{"compound": "an isolated pair of neutral Cs and Re atoms", "system": "lowest electronic state found, classical scattering by the repulsive part of the potential, by centre-of-mass energy", "method": "scalar-relativistic CCSD(T)", "remark": "not checked against measurements; less sure, as one determinant describes the pair poorly", "momentum transfer cross-section σ_mt at a collision energy of 100 eV [Å²]": 5.90, "momentum transfer cross-section σ_mt at a collision energy of 300 eV [Å²]": 3.84, "momentum transfer cross-section σ_mt at a collision energy of 1000 eV [Å²]": 2.21, "momentum transfer cross-section σ_mt at a collision energy of 3000 eV [Å²]": 1.24}
{"compound": "an isolated pair of neutral Zn and Cs atoms", "system": "lowest electronic state found, classical scattering by the repulsive part of the potential, by centre-of-mass energy", "method": "scalar-relativistic PBE0", "remark": "not checked against measurements", "momentum transfer cross-section σ_mt at a collision energy of 100 eV [Å²]": 4.69, "momentum transfer cross-section σ_mt at a collision energy of 300 eV [Å²]": 2.91, "momentum transfer cross-section σ_mt at a collision energy of 1000 eV [Å²]": 1.63, "momentum transfer cross-section σ_mt at a collision energy of 3000 eV [Å²]": 0.859}
{"compound": "free pair of neutral gallium and tin atoms", "system": "lowest electronic state found, classical scattering by the repulsive part of the potential, by centre-of-mass energy", "method": "scalar-relativistic CCSD(T)", "remark": "not checked against measurements", "momentum transfer cross-section σ_mt at a collision energy of 100 eV [Å²]": 4.47, "momentum transfer cross-section σ_mt at a collision energy of 300 eV [Å²]": 2.89}
{"compound": "an isolated pair of neutral Ge and In atoms", "system": "lowest electronic state found, classical scattering by the repulsive part of the potential, by centre-of-mass energy", "method": "scalar-relativistic CCSD(T)", "remark": "not checked against measurements", "momentum transfer cross-section σ_mt at a collision energy of 100 eV [Å²]": 4.50, "momentum transfer cross-section σ_mt at a collision energy of 300 eV [Å²]": 2.92}
{"compound": "an isolated pair of neutral He and Ga atoms", "system": "lowest electronic state found, classical scattering by the repulsive part of the potential, by centre-of-mass energy", "method": "scalar-relativistic ωB97M-V", "remark": "not checked against measurements", "momentum transfer cross-section σ_mt at a collision energy of 100 eV [Å²]": 1.31, "momentum transfer cross-section σ_mt at a collision energy of 300 eV [Å²]": 0.611, "momentum transfer cross-section σ_mt at a collision energy of 1000 eV [Å²]": 0.234, "momentum transfer cross-section σ_mt at a collision energy of 3000 eV [Å²]": 0.0851}
{"compound": "free pair of neutral hydrogen and zirconium atoms", "system": "lowest electronic state found, classical scattering by the repulsive part of the potential, by centre-of-mass energy", "method": "scalar-relativistic MP2", "remark": "not checked against measurements", "momentum transfer cross-section σ_mt at a collision energy of 100 eV [Å²]": 1.11, "momentum transfer cross-section σ_mt at a collision energy of 300 eV [Å²]": 0.501, "momentum transfer cross-section σ_mt at a collision energy of 1000 eV [Å²]": 0.165, "momentum transfer cross-section σ_mt at a collision energy of 3000 eV [Å²]": 0.0519}
{"compound": "free pair of neutral oxygen and tellurium atoms", "system": "lowest electronic state found, classical scattering by the repulsive part of the potential, by centre-of-mass energy", "method": "scalar-relativistic CCSD(T)", "remark": "not checked against measurements", "momentum transfer cross-section σ_mt at a collision energy of 100 eV [Å²]": 3.16, "momentum transfer cross-section σ_mt at a collision energy of 300 eV [Å²]": 1.88, "momentum transfer cross-section σ_mt at a collision energy of 1000 eV [Å²]": 0.915, "momentum transfer cross-section σ_mt at a collision energy of 3000 eV [Å²]": 0.416}
{"compound": "free pair of neutral carbon and sulfur atoms", "system": "lowest electronic state found, classical scattering by the repulsive part of the potential, by centre-of-mass energy", "method": "scalar-relativistic r²SCAN", "remark": "not checked against measurements; the basis may hold a barely bound electron too tightly", "momentum transfer cross-section σ_mt at a collision energy of 3000 eV [Å²]": 0.153}
{"compound": "an isolated pair of neutral N and Tc atoms", "system": "lowest electronic state found, classical scattering by the repulsive part of the potential, by centre-of-mass energy", "method": "scalar-relativistic LDA", "remark": "not checked against measurements", "momentum transfer cross-section σ_mt at a collision energy of 100 eV [Å²]": 2.35, "momentum transfer cross-section σ_mt at a collision energy of 300 eV [Å²]": 1.49, "momentum transfer cross-section σ_mt at a collision energy of 1000 eV [Å²]": 0.741, "momentum transfer cross-section σ_mt at a collision energy of 3000 eV [Å²]": 0.331}
{"compound": "free pair of neutral argon and osmium atoms", "system": "lowest electronic state found, classical scattering by the repulsive part of the potential, by centre-of-mass energy", "method": "scalar-relativistic MP2", "remark": "not checked against measurements", "momentum transfer cross-section σ_mt at a collision energy of 100 eV [Å²]": 4.13, "momentum transfer cross-section σ_mt at a collision energy of 300 eV [Å²]": 2.61, "momentum transfer cross-section σ_mt at a collision energy of 1000 eV [Å²]": 1.43}
{"compound": "free pair of neutral zinc and tellurium atoms", "system": "lowest electronic state found, classical scattering by the repulsive part of the potential, by centre-of-mass energy", "method": "scalar-relativistic CCSD(T)", "remark": "not checked against measurements", "momentum transfer cross-section σ_mt at a collision energy of 100 eV [Å²]": 4.40, "momentum transfer cross-section σ_mt at a collision energy of 300 eV [Å²]": 2.85}
{"compound": "an isolated pair of neutral Al and Cd atoms", "system": "lowest electronic state found, classical scattering by the repulsive part of the potential, by centre-of-mass energy", "method": "scalar-relativistic Hartree-Fock", "remark": "not checked against measurements", "momentum transfer cross-section σ_mt at a collision energy of 100 eV [Å²]": 3.74, "momentum transfer cross-section σ_mt at a collision energy of 300 eV [Å²]": 2.30, "momentum transfer cross-section σ_mt at a collision energy of 1000 eV [Å²]": 1.14, "momentum transfer cross-section σ_mt at a collision energy of 3000 eV [Å²]": 0.544}
{"compound": "free pair of neutral helium and ruthenium atoms", "system": "lowest electronic state found, classical scattering by the repulsive part of the potential, by centre-of-mass energy", "method": "scalar-relativistic LDA", "remark": "not checked against measurements", "momentum transfer cross-section σ_mt at a collision energy of 100 eV [Å²]": 1.51, "momentum transfer cross-section σ_mt at a collision energy of 300 eV [Å²]": 0.793, "momentum transfer cross-section σ_mt at a collision energy of 1000 eV [Å²]": 0.330, "momentum transfer cross-section σ_mt at a collision energy of 3000 eV [Å²]": 0.117}
{"compound": "free pair of neutral magnesium and rhodium atoms", "system": "lowest electronic state found, classical scattering by the repulsive part of the potential, by centre-of-mass energy", "method": "scalar-relativistic PBE0", "remark": "not checked against measurements", "momentum transfer cross-section σ_mt at a collision energy of 100 eV [Å²]": 3.50, "momentum transfer cross-section σ_mt at a collision energy of 300 eV [Å²]": 2.10, "momentum transfer cross-section σ_mt at a collision energy of 1000 eV [Å²]": 1.04, "momentum transfer cross-section σ_mt at a collision energy of 3000 eV [Å²]": 0.494}
{"compound": "free pair of neutral iron and tellurium atoms", "system": "lowest electronic state found, classical scattering by the repulsive part of the potential, by centre-of-mass energy", "method": "scalar-relativistic Hartree-Fock", "remark": "not checked against measurements", "momentum transfer cross-section σ_mt at a collision energy of 100 eV [Å²]": 4.64, "momentum transfer cross-section σ_mt at a collision energy of 300 eV [Å²]": 2.86, "momentum transfer cross-section σ_mt at a collision energy of 1000 eV [Å²]": 1.51, "momentum transfer cross-section σ_mt at a collision energy of 3000 eV [Å²]": 0.793}
{"compound": "an isolated pair of neutral In and Xe atoms", "system": "lowest electronic state found, classical scattering by the repulsive part of the potential, by centre-of-mass energy", "method": "scalar-relativistic LDA", "remark": "not checked against measurements", "momentum transfer cross-section σ_mt at a collision energy of 100 eV [Å²]": 5.81, "momentum transfer cross-section σ_mt at a collision energy of 300 eV [Å²]": 3.69, "momentum transfer cross-section σ_mt at a collision energy of 1000 eV [Å²]": 2.09, "momentum transfer cross-section σ_mt at a collision energy of 3000 eV [Å²]": 1.12}
{"compound": "free pair of neutral tin and xenon atoms", "system": "lowest electronic state found, classical scattering by the repulsive part of the potential, by centre-of-mass energy", "method": "scalar-relativistic LDA", "remark": "not checked against measurements", "momentum transfer cross-section σ_mt at a collision energy of 100 eV [Å²]": 5.98, "momentum transfer cross-section σ_mt at a collision energy of 300 eV [Å²]": 3.75, "momentum transfer cross-section σ_mt at a collision energy of 1000 eV [Å²]": 2.12, "momentum transfer cross-section σ_mt at a collision energy of 3000 eV [Å²]": 1.13}
{"compound": "free pair of neutral molybdenum and barium atoms", "system": "lowest electronic state found, classical scattering by the repulsive part of the potential, by centre-of-mass energy", "method": "scalar-relativistic CCSD(T)", "remark": "not checked against measurements; less sure, as one determinant describes the pair poorly", "momentum transfer cross-section σ_mt at a collision energy of 100 eV [Å²]": 5.53, "momentum transfer cross-section σ_mt at a collision energy of 300 eV [Å²]": 3.57, "momentum transfer cross-section σ_mt at a collision energy of 1000 eV [Å²]": 1.97, "momentum transfer cross-section σ_mt at a collision energy of 3000 eV [Å²]": 1.06}
{"compound": "free pair of neutral boron and lead atoms", "system": "lowest electronic state found, classical scattering by the repulsive part of the potential, by centre-of-mass energy", "method": "scalar-relativistic Hartree-Fock", "remark": "not checked against measurements", "momentum transfer cross-section σ_mt at a collision energy of 100 eV [Å²]": 2.94, "momentum transfer cross-section σ_mt at a collision energy of 300 eV [Å²]": 1.67, "momentum transfer cross-section σ_mt at a collision energy of 1000 eV [Å²]": 0.803, "momentum transfer cross-section σ_mt at a collision energy of 3000 eV [Å²]": 0.360}
{"compound": "an isolated pair of neutral C and Tc atoms", "system": "lowest electronic state found, classical scattering by the repulsive part of the potential, by centre-of-mass energy", "method": "scalar-relativistic PBE0", "remark": "not checked against measurements", "momentum transfer cross-section σ_mt at a collision energy of 100 eV [Å²]": 2.34, "momentum transfer cross-section σ_mt at a collision energy of 300 eV [Å²]": 1.43, "momentum transfer cross-section σ_mt at a collision energy of 1000 eV [Å²]": 0.680, "momentum transfer cross-section σ_mt at a collision energy of 3000 eV [Å²]": 0.299}
{"compound": "free pair of neutral molybdenum and palladium atoms", "system": "lowest electronic state found, classical scattering by the repulsive part of the potential, by centre-of-mass energy", "method": "scalar-relativistic PBE0", "remark": "not checked against measurements", "momentum transfer cross-section σ_mt at a collision energy of 100 eV [Å²]": 4.60, "momentum transfer cross-section σ_mt at a collision energy of 300 eV [Å²]": 3.04, "momentum transfer cross-section σ_mt at a collision energy of 1000 eV [Å²]": 1.79, "momentum transfer cross-section σ_mt at a collision energy of 3000 eV [Å²]": 0.968}
{"compound": "an isolated pair of neutral B and Ni atoms", "system": "lowest electronic state found, classical scattering by the repulsive part of the potential, by centre-of-mass energy", "method": "scalar-relativistic PBE0", "remark": "not checked against measurements", "momentum transfer cross-section σ_mt at a collision energy of 100 eV [Å²]": 1.71, "momentum transfer cross-section σ_mt at a collision energy of 300 eV [Å²]": 0.993, "momentum transfer cross-section σ_mt at a collision energy of 1000 eV [Å²]": 0.444, "momentum transfer cross-section σ_mt at a collision energy of 3000 eV [Å²]": 0.180}
{"compound": "free pair of neutral aluminum and bromine atoms", "system": "lowest electronic state found, classical scattering by the repulsive part of the potential, by centre-of-mass energy", "method": "scalar-relativistic r²SCAN", "remark": "not checked against measurements", "momentum transfer cross-section σ_mt at a collision energy of 100 eV [Å²]": 3.51, "momentum transfer cross-section σ_mt at a collision energy of 300 eV [Å²]": 1.96, "momentum transfer cross-section σ_mt at a collision energy of 1000 eV [Å²]": 0.976, "momentum transfer cross-section σ_mt at a collision energy of 3000 eV [Å²]": 0.446}
{"compound": "an isolated pair of neutral Y and Ir atoms", "system": "lowest electronic state found, classical scattering by the repulsive part of the potential, by centre-of-mass energy", "method": "scalar-relativistic CCSD(T)", "remark": "not checked against measurements; less sure, as one determinant describes the pair poorly", "momentum transfer cross-section σ_mt at a collision energy of 1000 eV [Å²]": 1.93}